Calculated properties

Within r²SCAN, the point defect Pb_Al (site 2 of 5) in MgLa2Al7 [P-4m2, tetragonal] (sublattice concentration 1/28) is found to have a substitutional energy of 0.94 eV.

Within rVV10, the point defect Pt_Pd in TiPdTe4 [P-3m1, trigonal] (sublattice concentration 1/4) is found to have a substitutional energy of -0.29 eV.

Within r²SCAN, the point defect Cd_Bi in Hf6VBi2 [P31m, trigonal] (sublattice concentration 1/6) is found to have a substitutional energy of 0.79 eV.

The point defect Si_O in ferroelectric lithium tantalate (sublattice concentration 1/24) was studied in r²SCAN, where its substitutional energy equals 9.57 eV.

Within PET-OMat-S+D3(BJ) (machine-learned potential), Ca substituting for Ba in BaSi2 [P4332] (1 in 16) is found to have a substitutional energy of 0.06 eV.

The point defect Pb_Mg in MgGa [Cmcm, orthorhombic] (sublattice concentration 1/12) was studied in SCAN (remark: doubtful: it includes the strain energy of another functional's geometry), where its substitutional energy equals 1.06 eV.

The point defect Ge_P (site 3 of 3) in In4P2AsSb [Pmm2, orthorhombic] (sublattice concentration 1/8) was studied in r²SCAN, where its substitutional energy equals 1.16 eV.

The point defect As_Te (3-fold site) in AgTe3I [Pmna, orthorhombic] (sublattice concentration 1/24) was studied in r2SCAN+D3(BJ) (remark: doubtful: it includes the strain energy of another functional's geometry), where its substitutional energy equals 0.78 eV.

The point defect Te_B in Ta3B2 [P4/mbm, tetragonal] (sublattice concentration 1/12) was studied in PET-MAD-S 1.6 (machine-learned potential), where its substitutional energy equals 4.67 eV.

As substituting for Se (5-fold site) in Ba2Se3 [I41md] (1 in 18) was studied in r²SCAN, where its substitutional energy equals 1.57 eV.

Within MACE-MPA-0 (machine-learned potential), N substituting for C (next to 6 Ti) in Ta2Ti3C5 [R-3m] (1 in 20) is found to have a substitutional energy of -1.76 eV.

Within WC, the point defect Pd_Pt in LiLaPtSn [F-43m, cubic] (sublattice concentration 1/8) (remark: doubtful: it includes the strain energy of another functional's geometry) is found to have a substitutional energy of 0.28 eV.

Within DFT-LDA, the point defect Te_Se (site 1 of 4) in Zn3SSe2 [Cm, monoclinic] (sublattice concentration 1/12) (remark: doubtful: it includes the strain energy of another functional's geometry) is found to have a substitutional energy of 0.81 eV.

Within r²SCAN, the point defect Bi_P in gallium phosphide (sublattice concentration 1/16) is found to have a substitutional energy of 1.80 eV.

Within r²SCAN, the point defect W_Zr in LaZrTe3 [C2/m, monoclinic] (sublattice concentration 1/6) is found to have a substitutional energy of 3.16 eV.

Within DFT-LDA, Cl substituting for Te in PdTe2 [Pa-3] (1 in 16) (remark: doubtful: it includes the strain energy of another functional's geometry) is found to have a substitutional energy of 0.08 eV.

Within HSE, the point defect In_Cd (site 1 of 2) in Mg2BeCdS4 [R3m, rhombohedral] (sublattice concentration 1/6) (remark: doubtful: it includes the strain energy of another functional's geometry) is found to have a substitutional energy of 1.41 eV.

Within rVV10, the point defect Zn_Ga (site 2 of 4) in Ga4Al4TeSe7 [P3m1, trigonal] (sublattice concentration 1/16) is found to have a substitutional energy of 0.65 eV.

The point defect Ag_Au (next to 5 Au, 4 Sc and 1 V) in ScVAu4 [P4/mmm, tetragonal] (sublattice concentration 1/16) was studied in GGA-PBEsol, where its substitutional energy equals 0.65 eV.

The point defect Pb_Ag in AgNCO [P2_1/m, monoclinic] (sublattice concentration 1/8) was studied in vdW-DF-cx (remark: doubtful: it includes the strain energy of another functional's geometry), where its substitutional energy equals 0.30 eV.

Within PET-OMat-S (machine-learned potential), the point defect Cd_Ga in Ga2Se2Te [I4_1md, tetragonal] (sublattice concentration 1/12) is found to have a substitutional energy of 0.69 eV.

Within BEEF-vdW, Sb substituting for Ge in Ti5Ge3 [P-31m] (1 in 18) is found to have a substitutional energy of 0.72 eV.

The point defect Ca_Y in Y2Mo2O7 pyrochlore (sublattice concentration 1/8) was studied in r²SCAN, where its substitutional energy equals 1.22 eV.

Within r²SCAN, the point defect Ga_Zn in antiperovskite Ni3ZnC (sublattice concentration 1/8) is found to have a substitutional energy of -0.29 eV.

The point defect Ga_Mg in cubic magnesium peroxide (sublattice concentration 1/16) was studied in HSE, where its substitutional energy equals 4.87 eV.

The point defect Ge_Cu in infinite-layer CaCuO2 (sublattice concentration 1/8) was studied in HSE (remark: doubtful), where its substitutional energy equals -1.55 eV.

The point defect P_Te (site 3 of 4) in MgCd5S2Te4 [P3m1, trigonal] (sublattice concentration 1/12) was studied in r2SCAN+D3(BJ)-ATM (remark: doubtful: it includes the strain energy of another functional's geometry), where its substitutional energy equals 1.52 eV.

The point defect Hf_Y in YCuSe2 [P2_1/c, monoclinic] (sublattice concentration 1/8) was studied in MS1 (remark: doubtful: it includes the strain energy of another functional's geometry), where its substitutional energy equals 2.93 eV.

Within GGA-PBEsol, the point defect Ag_Zn (site 3 of 3) in Ca2Zn4AlGe3 [P-4m2, tetragonal] (sublattice concentration 1/16) is found to have a substitutional energy of -0.06 eV.

Within rVV10, the point defect Sc_Ta in tantalum disulfide [R-3m, rhombohedral] (sublattice concentration 1/8) is found to have a substitutional energy of -1.88 eV.

The point defect Pt_Rh (site 2 of 3) in Sr2Rh4NiSb3 [C222, orthorhombic] (sublattice concentration 1/12) was studied in PET-OMat-S (machine-learned potential), where its substitutional energy equals 0.08 eV.

The point defect Pt_Nb in D022 niobium trialuminide (sublattice concentration 1/9) was studied in SCAN (remark: doubtful: it includes the strain energy of another functional's geometry), where its substitutional energy equals 0.12 eV.